Computed values

Compound	Symmetry	System	Method	Result	expt.
hafnium titanate (HfTiO₄)	Pmn2₁	(100)-oriented surface, d_slab = 7.8 Å	PBE	calculated Eg 3.87 eV	HfTiO4 (orthorhombic, Pbcn): optical gap 3.42 eV (film, annealed, indirect allowed transition, XPS Hf:Ti 0.38:0.62, optical absorption)
barium silver arsenide BaAgAs	P6₃/mmc	(112̄0)-oriented surface, d_slab = 4.6 Å	r2SCAN	conduction band minimum below the vacuum level 2.44 eV	-
CuBiOTe	P4/nmm	(100)-oriented surface, d_slab = 6.0 Å	PBE+D3(BJ)	electron work function 3.52 eV	-
tellurium (Te)	-	film with its surfaces parallel to the (101̄1) planes, thickness ~10 Å, S replacing the outermost Te atoms	PBE	ionization energy 5.38 eV	-